Computed values

Compound	Case	Theory	Remark	Segregation energy from a substitutional site in bulk RuAl (negative if bound) [eV]
Ni substituting for Ru at the Σ3 (111)[1-10] symmetric tilt grain boundary in CsCl-type RuAl	substituting for Ru 1.2 Å from the boundary plane, one solute atom per 0.62 nm²	r2SCAN	not checked against measurements	0.18